Calculated properties

Calculations on the reaction Hf(NMe2)4 → HfC8H24N4(H)* (in which the surface's O-H bond parts, with what it took from the surface in brackets; Hf(NMe2)4 = tetrakis(dimethylamido)hafnium) at a full inhibitor layer of aniline (bound by aniline + OH* → C6H6N* + H2O; 4.2 per nm²) on non-crystalline HfO2 with 6.7 surface OH groups per square nanometer (1.19 nm² supercell) with r²SCAN+rVV10 (remark: not checked against measurements; a product has no bond to the surface, and might desorb; one patch of a glass that a learned potential made) yield a reaction energy from the separated reactants to the adsorbed products of -0.56 eV.
With r²SCAN+rVV10, we obtain for the reaction Si-H* + BuSH → Si-SBu* + H2 (BuSH = butanethiol) on Si0.5Ge0.5(100)-2×1 surface with one hydrogen atom bonded to each end of every dimer (1.22 nm² supercell) (remark: not checked against measurements; one random arrangement of the alloy) a reaction energy from the separated reactants to the adsorbed products of -0.84 eV, a reaction energy from the separated reactants to the separated products of -0.79 eV and a desorption energy of the gaseous by-product of 0.04 eV.
With RPBE//rev-vdW-DF2, we obtain for the reaction SiH2Br2* → SiH2Br* + Br* on Si-terminated TaSi2(10-12) (remark: not checked against measurements) a ΔrE for separately adsorbed species of -0.66 eV.
Calculations on the reaction SiMe3(NMe2) → SiMe3* + NMe2* (SiMe3(NMe2) = (dimethylamino)trimethylsilane) on bare tetragonal W2N(001), of the β-Mo2N type (1.46 nm² cell) with rev-vdW-DF2//r²SCAN+rVV10 (remark: not checked against measurements; its electronic state is in doubt; the slab has a lower form) yield a reaction energy from the separated reactants to the adsorbed products of -1.51 eV.
Calculations on CH3NCCH2* + O* → CH3NCCH* + OH* on Ru(10-11) with rev-vdW-DF2 (remark: not checked against measurements) yield a ΔrE for separately adsorbed species of 0.30 eV.
Calculations on the reaction Mo(CO)6 → Mo(CO)6* (between the inhibitors) at a full inhibitor layer of 2,2,6,6-tetramethyl-3,5-heptanedione (enol) (bound by Hthd → C11H19O2* + ½ H2; 1.3 per nm²) on bare tungsten(110) (1.48 nm² supercell) with optB88-vdW//r²SCAN+rVV10 (remark: not checked against measurements) yield a reaction energy from the separated reactants to the adsorbed products of -2.90 eV.
Calculations on the decomposition of surface-bound CHC(O)CHC(C)O to surface-bound CC(O)CHC(C)O and hydrogen adatom on Mo(111) with rev-vdW-DF2 (remark: not checked against measurements) yield a ΔrE for separately adsorbed species of 0.10 eV.
Calculations on the reaction CH3CCHCCH* → CH2CCHCCH* + H* on Al/Ir-terminated IrAl(110) with RPBE//rev-vdW-DF2 (remark: not checked against measurements) yield a ΔrE for separately adsorbed species of 0.25 eV.
Calculations on the reaction GeH4 → GeH3* + H* (opening one of the surface's Si-Si bonds) on H/Si(110) (1 H on each first-layer Si) (1.25 nm² supercell) with optB88-vdW//r²SCAN+rVV10 (remark: not checked against measurements) yield a reaction energy from the separated reactants to the adsorbed products of 0.70 eV.
With r²SCAN+rVV10, we obtain for the reaction Mo(MeCp)(CO)2(NO) → Mo(MeCp)(CO)(NO)* + CO (Mo(MeCp)(CO)2(NO) = dicarbonyl(methylcyclopentadienyl)(nitrosyl)molybdenum) on TiN(111) with a full monolayer of O at the next-layer N lattice sites and 1/3 ML H bonded to O (0.93 nm² supercell) (remark: not checked against measurements) a reaction energy from the separated reactants to the adsorbed products of 0.32 eV, a reaction energy from the separated reactants to the separated products of 0.60 eV, an overall energy change from isolated reactants to isolated products (with annealing of the surface) of 0.49 eV and a desorption energy of the gaseous by-product of 0.28 eV.
Calculations on the reaction Al (adatom) + Ge (top layer) → Al (top layer) + Ge (adatom) (an adatom's exchange into the top layer) on clean germanium (001) surface with a 2×1 reconstruction (2.56 nm² surface cell) with r²SCAN+rVV10 (remark: not checked against measurements) yield a ΔrE of 0.07 eV and a reaction energy for forming the product at the most favourable site found of -0.05 eV.
Calculations on the etch step *IrF4 + *F → IrF5(g) (the Ir is an adatom, and takes F from the terrace) on Ir(111) with a terrace F density of 8.8 per nm² (1.02 nm² surface cell) with rev-vdW-DF2//r²SCAN+rVV10 (remark: not checked against measurements; its electronic state is in doubt; the initial surface has a lower form) yield an energy change of the surface reaction up to the adsorbed products, without desorption of 0.35 eV.
With rev-vdW-DF2 on r²SCAN+rVV10 geometries, we obtain for the reaction Mg-O + H2O → Mg-OH + H-O of one molecule with one Mg-O bond in MgSiO3 in the amorphous state (lowest-lying among such bonds considered) (remark: the same calculation in r2SCAN+rVV10 missed its lab check on reaction energies; a learned potential made the glass; the search is unsure in glasses with a metal; the attacked bond doesn't fully break) an overall reaction energy from the free gas molecule and guest-free glass to the product (negative if downhill) of -0.83 eV.
Calculations on the decomposition of surface-bound SiCl4 to surface-bound SiCl3 and chlorine adatom on Cu(111) with optB88-vdW//rev-vdW-DF2 (remark: not checked against measurements) yield a ΔrE for separately adsorbed species of -0.62 eV.
With r²SCAN on r²SCAN+rVV10 geometries, we obtain for the reaction Al-O + H2O → Al-OH + H-O of one molecule with one Al-O bond in Al3O3N in the amorphous state (cleavage of one typical 1.72 Å bond between the attacked Al (bonded to 3 O, 1 N) and O (bonded to 3 Al, at 109° and 144° to the cleaved bond)) (remark: the same calculation in r2SCAN+rVV10 missed its lab check on reaction energies; a learned potential made the glass; other bonds change too; the search is unsure in glasses with a metal; the attacked bond doesn't fully break; includes a lasting rearrangement of the glass) an overall reaction energy from the free gas molecule and guest-free glass to the product (negative if downhill) of 1.09 eV.
With optB88-vdW//rev-vdW-DF2, we obtain for *SiClI2 → *SiClI + *I on t-MoSi2(112) (tetragonal phase, Si-terminated) (remark: not checked against measurements) a ΔrE for separately adsorbed species of -0.48 eV.
Calculations on the reaction O-[C5H13O2Si]* + Hf(NMe2)4 → O-Hf(NMe2)3* + [C5H13O2Si]NMe2 (Hf(NMe2)4 = tetrakis(dimethylamido)hafnium) at a full inhibitor layer of trimethoxy(propyl)silane (bound by Si(nPr)(OMe)3 + H* → SiC5H13O2* + CH4O; 2.0 per nm²) on non-crystalline TiO2 with 4.1 surface OH groups per square nanometer (1.46 nm² supercell) with optB88-vdW//r²SCAN+rVV10 (remark: not checked against measurements; one patch of a glass that a learned potential made; the separated products may be too high) yield a reaction energy from the separated reactants to the separated products of -0.40 eV.
Calculations on CH3NH(a) → CH3(a) + NH(a) on the nickel (111) surface with rev-vdW-DF2 (remark: not checked against measurements) yield a ΔrE for separately adsorbed species of -0.45 eV.
Calculations on the elementary step AlH2I* + * → AlHI* + H* on Al3Ti(110) with Al termination with r²SCAN+rVV10//rev-vdW-DF2 (remark: this method puts whole depositions too far uphill) yield a ΔrE for separately adsorbed species of 0.05 eV.
With optB88-vdW//r²SCAN+rVV10, we obtain for the reaction O-H* + Hf(MeCp)2Me(OMe) → O-Hf(MeCp)2(OMe)* + CH4 (Hf(MeCp)2Me(OMe) = methoxo(methyl)bis(methylcyclopentadienyl)hafnium) on methylated amorphous SiO2 (a model of SiOCH), with 2.8 Si-CH3 and 1.4 OH per nm² (1.45 nm² cell) (remark: not checked against measurements; one patch of a glass that a learned potential made; the slab may have a lower form) a reaction energy from the separated reactants to the adsorbed products of -2.92 eV, a reaction energy from the separated reactants to the separated products of -2.68 eV and a desorption energy of the gaseous by-product of 0.25 eV.
With optB88-vdW//rev-vdW-DF2, we obtain for the surface reaction HCN* → CN* + H* on the Si-terminated IrSi(011) surface (axes b < a < c) (remark: not checked against measurements) a ΔrE for separately adsorbed species of 0.04 eV.
Calculations on the reaction HI* + O* → OH* + I* on Si-terminated CoSi2(111) with RPBE//rev-vdW-DF2 (remark: not checked against measurements) yield a ΔrE for separately adsorbed species of -1.56 eV.
Calculations on the reaction Al(acac)(CH3)* → Al(acac)* + CH3* on Rh(211) (acac: acetylacetonate) with optB88-vdW//rev-vdW-DF2 (remark: this method puts whole depositions too far uphill) yield a ΔrE for separately adsorbed species of -0.41 eV.
With r²SCAN on r²SCAN+rVV10 geometries, we obtain for the reaction Si-N + HF → Si-F + H-N of one molecule with one Si-N bond in Si2N2O in the amorphous state (for a single 1.76 Å bond selected for a low-lying final state, target Si attached to 2 O and 2 N, leaving N 3-fold coordinated by Si at 116° and 130° to the bond) (remark: the same calculation in r2SCAN+rVV10 missed its lab check on reaction energies; a learned potential made the glass; the molecule splits at another bond first; the attacked bond doesn't fully break) an overall reaction energy from the free gas molecule and guest-free glass to the product (negative if downhill) of -1.34 eV.
Calculations on the etch step *GaCl2 + *N + HF(g) + HF(g) → *GaCl2-F + *N-H + HF(g) (HF splitting its H-F bond over GaCl2 and N, with a second HF as the proton's relay) on GaN(0001), with three Cl for every four top Ga atoms (1.05 nm² surface cell) with r²SCAN+rVV10 (remark: not checked against measurements; other bonds change too; the polar slab has an unscreened field; the product isn't quite the equation's) yield a reaction energy from the separated reactants to the separated products of 0.50 eV and a reaction energy from the separated reactants to the adsorbed products, before desorption of 0.29 eV.
Calculations on the reaction O-H* + Ru(EtCp)2 → O-Ru(EtCp)* + EtCpH (Ru(EtCp)2 = bis(ethylcyclopentadienyl)ruthenium) on SiC (4H polytype, (0001) surface, one OH bound to each top Si) (0.98 nm² supercell) with r²SCAN+rVV10 (remark: not checked against measurements; on the hexagonally stacked one of this polytype's two terraces) yield a reaction energy from the separated reactants to the separated products of 1.50 eV.
With r²SCAN+rVV10//rev-vdW-DF2, we obtain for the reaction AlCpCl2* → AlCpCl* + Cl* on Al-terminated θ-CuAl2(001) (remark: this method puts whole depositions too far uphill) a ΔrE for separately adsorbed species of 0.11 eV.
Calculations on the reaction Si-Si + HCl → Si-Cl + H-Si of one molecule with one Si-Si bond in hydrogenated amorphous silicon carbide (SiC:H) with 42% H (modelled as Si40C44H60) (mean over 3 typical bonds) with r²SCAN+rVV10 (remark: this method missed its lab check on reaction energies; the glass is a bond-switching model; many such bonds gave no path) yield an overall reaction energy from the free gas molecule and guest-free glass to the product (negative if downhill) of 0.10 eV.
Calculations on the reaction CHO2* + H* → HCOOH at a full inhibitor layer of HCOOH (bound by HCOOH + NH2* → CHO2* + NH3; 4.3 per nm²) on amorphous Si3N4 with 4.3 NH2 and 4.3 NH per nm² (1.16 nm² cell) with ωB97M-V//r²SCAN+rVV10 (remark: r2SCAN+rVV10 missed its lab check on layers' densities and losses; its edge-sharing tetrahedra may be unusually reactive; one patch of a glass that a learned potential made; the slab has a lower form) yield a reaction energy including product desorption of 4.98 eV.
Calculations on SiCl3OCH(CH2N(CH3)2)(CH3)* → dmap* + SiCl3* on Si-terminated NiSi2(111) (dmap: 1-dimethylamino-2-propoxide) with optB88-vdW//rev-vdW-DF2 (remark: not checked against measurements) yield a ΔrE for separately adsorbed species of -0.71 eV.
With rev-vdW-DF2//r²SCAN+rVV10, we obtain for the reaction SiMe2(NMe2)2 → C6H17N2Si* + H* (by C-H scission; SiMe2(NMe2)2 = bis(dimethylamino)dimethylsilane) on bare Co(0001) (0.84 nm² cell) (remark: not checked against measurements) a reaction energy with the products still adsorbed and the surface annealed, referenced to the separated reactants of -1.27 eV.
With rev-vdW-DF2, we obtain for the decomposition CH3CH2C* → CH3CHC* + H* over Al-terminated γ-TiAl(110) (remark: not checked against measurements) a ΔrE for separately adsorbed species of -0.03 eV.